Simulation summary

crystal & case & functional & remark & lowest unoccupied level of the slab (after the step, with any gaseous product gone, relative to vacuum) [eV] \\
\hline
(001) surface of monoclinic ZrO2, hydroxylated with 7.5 bridging OH per nm² & reaction O-Zr(NMe2)3* + H2O → O-Zr(NMe2)2(OH)* + HNMe2 (co-reactant's ligand exchange; following O-H* + Zr(NMe2)4 → O-Zr(NMe2)3* + HNMe2; the grafted Zr is bonded to two O and one OH of the surface), 1.07 nm² supercell & HSE06-D3(BJ)//r2SCAN+rVV10 & - & -1.72 \\
Ge(110) surface with each topmost Ge atom bonded to one H atom & etch step (*Ge)(*GeH)GeCl2 → the surface without it + GeCl2(g) (GeCl2 leaving; once the site has reacted with 1 HCl), 1.36 nm² surface cell & HSE06-D3(BJ)//r2SCAN+rVV10 & its k-points omit Γ, so the gap may be too wide & -3.42 \\
(2×1) dimer reconstruction of silicon (100) bearing one chemisorbed hydrogen atom on each dimer atom & reaction Si-H* + W(NtBu)2(NMe2)2 → Si-NMe2* + WH(NtBu)2(NMe2) (ligand's swap with surface hydrogen), 1.18 nm² supercell & r2SCAN+rVV10 & its k-points omit Γ, so the gap may be too wide & -3.30 \\
α-cristobalite SiO2(101) with 4.9 single silanols per nm² & reaction Mg-O-H* + GaMe3 → Mg-O-GaMe2* + CH4 (next cycle's ligand exchange; following O-H* + MgCp2 → O-Mg(C5H5)* + CpH and then O-Mg(C5H5)* + H2O → O-Mg(OH)* + CpH; the grafted Mg is bonded to two O and one OH of the surface), 1.63 nm² cell & HSE06-D3(BJ)//r2SCAN+rVV10 & the starting surface has a lower form & -1.40 \\
H-covered AlN(000-1) & reaction SiH2Cl2(g) + H* → SiH2Cl* + HCl(g) (exchange with a surface group; the molecule's Cl atom bonds to the surface group's H atom, and the rest of the molecule stays on the surface) at a surface N atom, H on three top atoms in four, 1.00 nm² cell & r2SCAN+rVV10 & its k-points omit Γ, so the gap may be too wide & -0.91 \\
amorphous InGaZnO4 with 6.9 OH per nm² & reaction OH* + H2O2 → OOH* + H2O (surface group's replacement), 1.16 nm² cell & HSE06-D3(BJ)//r2SCAN+rVV10 & one patch of a glass that a learned potential made & -3.42 \\
β-Si3N4(0001) with 6.0 NH2 and 6.0 NH per nm² & reaction N-Zr(NMe2)3* + NH3 + NH3 → N-Zr(NH2)(NMe2)2* + HNMe2 + NH3 (co-reactant's ligand exchange; following N-H* + Zr(NMe2)4 → N-Zr(NMe2)3* + HNMe2; the grafted Zr is bonded to one NH and one NH2 of the surface), 1.50 nm² cell & HSE06-D3(BJ)//r2SCAN+rVV10 & - & -0.84 \\
hydrogen-passivated Si0.5Ge0.5(100)-2×1 surface with a single H bonded to every dimer atom & etch step (*Ge)(*Si)(*SiH)GeF + HF(g) + H2O(g) → (*Ge)(*SiH)GeF2 + *SiH + H2O(g) (HF breaking the Ge-Si back bond, with H2O as the proton's relay), reactive Ge (initial bond lengths to F, Si, Si, Ge of 1.77, 2.40, 2.47, 2.44 Å), scission of the 2.40 Å bond, 1.22 nm² supercell & r2SCAN+rVV10 & its k-points omit Γ, so the gap may be too wide; one random arrangement of the alloy & -3.88 \\